DFT results

Au1 V6 (R$\bar{3}$, #148), (10$\bar{1}$0)-oriented surface, 16.1 Å film by AM05 (remark: doubtful: it includes the strain energy of another functional's geometry) => surface energy 2.71 J/m²
Au4 In2 Sb1 (R$\bar{3}$m, #166), (11$\bar{2}$0)-oriented surface, 5.4 Å film by HSE12 (remark: doubtful: it includes the strain energy of another functional's geometry) => surface energy 0.51 J/m²
FeCo2 (C2/m), (001) surface, 4.0 Å film by SOGGA (remark: doubtful: it includes the strain energy of another functional's geometry) => surface energy 2.73 J/m²
Hf1 N2 Ta1 (P$\bar{3}$m1, #164), (10$\bar{1}$0)-oriented surface, 10.3 Å film by r2SCAN => surface energy 0.10 J/m²